bare, unpassivated (001) surface of the monoclinic polymorph of ZrO2, O atom (in C5H7O2; bonded to C, and to 2 Zr of the surface) of reacted acetylacetone (enol) (split into C5H7O2 (on Zr) and H (on O)), θ = 0.93 nm⁻² | r2SCAN+rVV10 (remark: the surface is metastable, as it has a lower form; other products may be lower) | d(O–C): 1.29 angstrom | shortest O–Zr_surf bond distance: 2.23 angstrom | distance from O to the farthest surface Zr atom bonded to it: 2.36 angstrom | height above the topmost non-hydrogen atom of the adsorbate-free surface: 0.6 angstrom
clean anatase TiO2(101) surface, O atom (bonded to C, and to Ti of the surface) of intact adsorbed acetic acid, θ = 0.86 nm⁻² | r2SCAN+rVV10 | d(O–C): 1.24 angstrom | O–Ti bond length to the surface: 2.09 angstrom | height above the topmost non-hydrogen atom of the adsorbate-free surface: 1.2 angstrom
am-Ta2O5 with a surface OH concentration of 4.7 per nm², O atom (in C2H3O2; bonded to C; accepting an H bond from O) of reacted acetic acid (split into C2H3O2 (on Ta) and H (on O)), θ = 0.79 nm⁻² | r2SCAN+rVV10 (remark: one small patch, and a learned potential made the glass; the surface is metastable, as it has a lower form; other products may be lower) | d(O–C): 1.23 angstrom | H···A hydrogen-bond length (accepted from O): 1.51 angstrom | height above the topmost non-hydrogen atom of the adsorbate-free surface: -0.9 angstrom